* monoclinic Ta2RuPt (001) surface (C2/m, monoclinic), film thickness 9.7 Å: AM05 density of states N(E) averaged over approximately E_F ± 0.2 eV 0.754 states/eV per atom
* TiNiAg (I4mm): r2SCAN density of states N(E) averaged over approximately E_F ± 0.2 eV 0.389 states/eV per atom, ⟨v_F⟩ 4.118 10⁵ m/s
* LaHfRh2 (P4/mmm): r2SCAN density of states N(E) averaged over approximately E_F ± 0.2 eV 0.755 states/eV per atom, ⟨v_F⟩ 3.431 10⁵ m/s
* tetragonal HfNb2CN2 (110) surface (I4mm, tetragonal), film thickness 4.4 Å: r2SCAN+SOC density of states N(E) averaged over approximately E_F ± 0.2 eV 0.446 states/eV per atom
* tetragonal CaCu2Al2 (100) surface (P4/nmm, tetragonal), film thickness 6.2 Å: HSE06 (remark: doubtful) density of states N(E) averaged over approximately E_F ± 0.2 eV 0.266 states/eV per atom
* Co3Pt2Ni4 (C2/m), (100) surface, 11.4 Å film: PBEsol density of states N(E) averaged over approximately E_F ± 0.2 eV 1.254 states/eV per atom, near-E_F spin polarization -68.91 %, maximum spin magnetic moment on a single atom 2.013 μB
* trigonal Zr2Ni4ZnAl (10-10) surface (P-3m1, trigonal), film thickness 3.5 Å: HSE06 density of states N(E) averaged over approximately E_F ± 0.2 eV 0.573 states/eV per atom
* tetragonal La3ScZn4 (110) surface (P4/mmm, tetragonal), film thickness 7.4 Å: r2SCAN (remark: doubtful) density of states N(E) averaged over approximately E_F ± 0.2 eV 0.956 states/eV per atom